Simulation summary

Within DFT-r2SCAN, Ir on Ge's site in rutile GeO2 [P42/mnm] (in its lowest form at each charge) (remark: not checked against measurements) is found to have a lowest principal elastic dipole moment at charge -1 and EF = Ev (positive sign: defect expands the lattice) of 6.7 eV, a P2 (principal elastic dipole components ordered P1 ≤ P2 ≤ P3, positive = expansive), q = -1, EF = E_VBM of 11.9 eV and a P1 in the -1 charge state for EF = Ev (elastic dipole principal values ordered P1 ≥ P2 ≥ P3, positive for dilatation of the crystal) of 16.7 eV.
Within LAK on r²SCAN geometries, a Ga atom (bonded to 4 O; 3.75 Å from the defect) at an O vacancy holding one H (charge -1; as H on metal; the missing O was bonded to 1 In, 1 Ga and 1 Zn; nearest metals Ga at 1.5 Å, Zn at 1.9 Å, In at 2.0 Å, Zn at 3.4 Å and Zn at 3.7 Å) in a-In–Ga–Zn–O with cation ratio In:Ga:Zn = 2:1:2 (remark: such values missed their lab check; a learned potential made the glass; it may ionize in a larger cell; metals trap two of the electrons, and in HSE06 such forms are almost never as stable as charge +1) is found to have a ⁷¹Ga C_Q of -20.0 MHz.
Within DFT-HSE06, the complex formed by Lu replacing Hf and Sn replacing Hf in monoclinic hafnium oxide (charge 0, spin 1/2, about C1 symmetry, nucleus: Hf with 7 O at 2.00 to 2.32 Å, 2.15 Å from the atom with the most spin) (remark: the isotropic part lacks core polarization) is found to have a Hf-177 isotropic HFCC of -25.1 MHz and a ¹⁷⁷Hf anisotropic hyperfine parameter b (A∥ = a + 2b) of 1.11 MHz.
A surface Zn atom (bonded to 4 O; 1.3 Å below the adsorbate-free surface's top heavy atom; one of 2 alike) beside the adsorbed product of the step O-ZnMe* + H2O → O-Zn(OH)* + CH4 (earlier: ZnMe2 binds at O-H and loses Me as CH4) on hydroxylated wurtzite ZnO(0001) (5.6 bridging OH/nm²) (adsorbate coverage of 0.92 per nm²) was studied in PBEsol ΔSCF on r²SCAN+rVV10 geometries (remark: its lab check passed, but had no case like this; the slab has an unscreened polarization field; the slab's own field lowers the top's lines by roughly 0.2 eV against the substrate's; its calibration, in a metal, may not carry over; the product may have lower forms), where its Zn 2p3/2 binding energy (referenced to the vacuum level of the adsorbate-free surface, calibrated to one measured line) equals 1024.36 eV.
Within HSE06 on r²SCAN geometries, an O atom (bonded to 1 Ga and 2 Zn at 1.83 to 1.96 Å) in amorphous In-Ga-Zn oxide (In:Ga:Zn = 1:3:6) (defect-free, quenched sample 7) (remark: such values missed their lab check; a learned potential made the glass) is found to have an electric quadrupole coupling constant C_Q of the O-17 nucleus of 5.50 MHz.
Within DFT-HSE06, an As dangling bond (backed by two Ga) with O in place of the As near the interface of Al2O3 on As-terminated GaAs(001) (d = 0.7 Å into GaAs, interface 1: upper As-term. GaAs(001)/Al₂O₃) (remark: one site in one model) is found to have a net spin magnetic moment in charge state 0 of 0.00 μB, a minimum bond length at the O atom (O–Ga bond), charge state 0 of 1.823 angstrom and an IAO atomic charge of O for the defect in charge state 0 of -0.81 e.
Within HSE06 ΔSCF on r²SCAN+rVV10 geometries, a Sn atom (in C4H13N2OSn; bonded to O and 2 N, and to 2 O of the surface) of the adsorbed product of the step O-Sn(NMe2)3* + H2O → O-Sn(NMe2)2(OH)* + HNMe2 (earlier: Sn(NMe2)4 binds at O-H and loses NMe2 as HNMe2) on bixbyite-phase In₂O₃(111) after hydroxylation, with 3.4 OH/nm² in bridging positions (adsorbate coverage of 0.56 per nm²) (remark: its lab check passed, but had no case like this; its calibration, in a metal, may not carry over; the product may have lower forms) is found to have a Sn 3d5/2 binding energy (referenced to the vacuum level of the adsorbate-free surface, calibrated to one measured line) of 490.47 eV.
An O atom (neighbours Ga at 1.83 Å (which has 5 O), Zn at 1.84 Å (4 O), Zn at 1.97 Å (4 O)) in a-GaZnO (Ga:Zn = 2:1) (sample from quench run 8, no defects, structurally rearranged to lower energy, line broadening of 1 eV, absolute energy scale set by the measured peak of ZnO) was studied in r²SCAN with half a core hole (remark: such values missed their lab check; a learned potential made the glass), where its photon energy at which the O K-edge absorption cross section first reaches 0.25 Mb equals 532.07 eV, its normalized first moment of the O K-edge XAS spectrum over 528–548 eV equals 539.31 eV, its O K-edge XANES peak energy (peak 1 of 2) equals 536.2 eV and its hν at the 2nd of 2 O K-edge absorption maxima equals 544.9 eV.